Computed values

r2SCAN meta-GGA gives a Zn atom (bonded to 4 O at 1.90 to 2.05 Å) in amorphous InGaZnO4 (a-InGaZnO4) (pristine structure from quench run 7) (remark: such values missed their lab check; a learned potential made the glass; the sign means little, as η is near 1) a ⁶⁷Zn C_Q of 18.9 MHz and an asymmetry ηQ of the quadrupole coupling tensor of 0.97.